At the HSE06 hybrid DFT level, an As(O) center (site 1 of 4) in Ba2 Mg1 O3 (space group C2/c) (1 in every 12 substituted) (remark: doubtful: it includes the strain energy of another functional's geometry) shows a ΔE_sub of 5.77 eV.
According to HSE06 hybrid DFT, an In(Zn) center in Ru1 Zn6 (space group Fm3̄m) (1 in every 24 substituted) has a ΔE_sub of 0.65 eV.
According to r2SCAN meta-GGA, a Na(Ba) center in Ba1 O3 Sn1 (space group Imma) (1 in every 6 substituted) (remark: doubtful) has a ΔE_sub of 5.36 eV.
At the HSE06 hybrid DFT level, a Se(Ge) center in Ge2 N2 O1 (space group Cm) (1 in every 12 substituted) shows a ΔE_sub of 5.09 eV.
According to PET-OMAD-S (machine-learned potential), an Au(Cu) center in Cu1 Ga2 Sc1 (space group Cmcm) (1 in every 8 substituted) has a ΔE_sub of -0.41 eV.
At the rVV10 level, a Ta(Hf) center in Hf1 Te6 Ti1 Zr1 (space group P3m1) (1 in every 4 substituted) shows a ΔE_sub of 1.63 eV.
At the mBEEF level, a Ge(Ti) center in O4 Sn2 Ti1 (space group P4₂/mbc) (1 in every 4 substituted) (remark: doubtful: it includes the strain energy of another functional's geometry) shows a ΔE_sub of 4.79 eV.
At the r2SCAN meta-GGA level, Sn substituting for Bi (next to 6 Te) in GeBi4STe6 (space group P-3m1) (1 in 12) (remark: doubtful: it includes the strain energy of another functional's geometry) shows a ΔE_sub of 0.26 eV.
According to r2SCAN+SOC, Ga substituting for Ge in AgCuHgGeTe4 (space group I-4) (1 in 4) (remark: doubtful: it includes the strain energy of another functional's geometry) has a ΔE_sub of -0.86 eV.
At the DFT (PBEsol) level, a Cu(Ni) center in Heusler LiNi₂Ge (1 in every 16 substituted) shows a ΔE_sub of 0.42 eV.
According to BEEF-vdW, a S(Br) center in Br1 Li1 (space group P4₂/mnm) (1 in every 16 substituted) (remark: doubtful: it includes the strain energy of another functional's geometry) has a ΔE_sub of 2.71 eV.
At the HSE06 hybrid DFT level, a Br(F) center (3-fold site) in F6 Lu1 Rb3 (space group C2/m) (1 in every 18 substituted) shows a ΔE_sub of 2.38 eV.
According to DFT-LDA, a Te(S) center (site 4 of 5) in Hg2 S5 Se3 Zn6 (space group P3m1) (1 in every 15 substituted) (remark: doubtful: it includes the strain energy of another functional's geometry) has a ΔE_sub of 1.35 eV.
At the HSE06 hybrid DFT level, an In(Sn) center in Nb2 Sn3 Zr3 (space group P6₃/mcm) (1 in every 12 substituted) shows a ΔE_sub of 0.63 eV.
At the HSE06+D3(BJ) level, a Cl(S) center in Ag2 Bi2 O2 S1 Se1 (space group P4mm) (1 in every 4 substituted) (remark: doubtful: it includes the strain energy of another functional's geometry) shows a ΔE_sub of 0.51 eV.
At the HSE06 hybrid DFT level, a Sn(As) center (site 2 of 2) in ordered InAs₀.₇₅Sb₀.₂₅ (space group Pmm2) (1 in every 12 substituted) shows a ΔE_sub of 1.67 eV.
According to r2SCAN meta-GGA, a Ca(Ba) center in Ruddlesden-Popper Ba₂ZrO₄ (1 in every 10 substituted) has a ΔE_sub of 0.54 eV.
According to r2SCAN meta-GGA, a Cd(Ga) center in Ga2 La3 Ni4 (space group C2/m) (1 in every 6 substituted) has a ΔE_sub of 1.11 eV.
At the MACE-MPA-0 (machine-learned potential) level, a Zn(Pb) center in rock salt PbSe (1 in every 16 substituted) shows a ΔE_sub of 0.47 eV.
At the MS2 level, a C(O) center in O2 Ru1 (space group P4₂/mnm) (1 in every 16 substituted) (remark: doubtful: it includes the strain energy of another functional's geometry) shows a ΔE_sub of 4.78 eV.
At the MACE-MPA-0 (machine-learned potential) level, In substituting for Pd in L12 FePd3 (space group Pm-3m) (1 in 24) shows a ΔE_sub of -0.60 eV.
According to DFT-LDA, an Ir(Ti) center in Ag1 Ti2 (space group I4/mmm) (1 in every 18 substituted) (remark: doubtful: it includes the strain energy of another functional's geometry) has a ΔE_sub of -0.72 eV.
According to DFT (PBEsol), vanadium replacing Ta in Hf2 Mo1 Si2 Ta1 (space group Pmc2₁) (1 in every 4 substituted) has a ΔE_sub of 0.06 eV.
According to MS-PBEl, a Ti(V) center (8-fold site) in Ag2 V3 (space group I4/mmm) (1 in every 15 substituted) (remark: doubtful: it includes the strain energy of another functional's geometry) has a ΔE_sub of 0.42 eV.